Q: What does r2SCAN give for GeHfO<sub>4</sub> (I4<sub>1</sub>md, #109)?
A: The elastic stiffness constant C<sub>13</sub> is 157.8 GPa, the elastic stiffness constant C<sub>33</sub> is 503.4 GPa, the elastic stiffness constant C<sub>44</sub> is 118.4 GPa, the Poisson's ratio (Voigt–Reuss–Hill average) is 0.293, the longitudinal sound speed in the polycrystalline material is 6.817 km s⁻¹ and the polycrystalline transverse sound velocity is 3.690 km s⁻¹.